CaZn4Se4Te in Imm2 by DFT-LDA → calculated band gap 1.09 eV
AgGaRu in Pmmm by HSE06 hybrid DFT → density of states within about 0.2 eV of the Fermi level 0.337 states/eV per atom, shear modulus (Hill average) 51.48 GPa, Young's modulus (Hill average) 135.4 GPa, Poisson's ratio (Hill average) 0.315, longitudinal speed of sound in a polycrystal 4.736 km/s, transverse speed of sound in a polycrystal 2.463 km/s
GeSiTi2Zr2 in P4mm, (001) biaxial strain, ε_∥ = +2%, ε_⊥ = 0 by HISS → lowest optical phonon at the zone centre (negative if imaginary) 128.7 cm⁻¹
LuNaTe2 in R-3m by DFT (PBEsol) → bulk modulus 33 GPa